r2SCAN+rVV10 gives chromium on the cadmium site (CrCd) in cubic CdTe a QTAIM charge of the Cr atom with the defect in the +1 charge state of 1.02 e, a QTAIM charge of the Cr atom with the defect in the 0 charge state of 0.94 e and a QTAIM charge of the Cr atom with the defect in the -1 charge state of 0.72 e.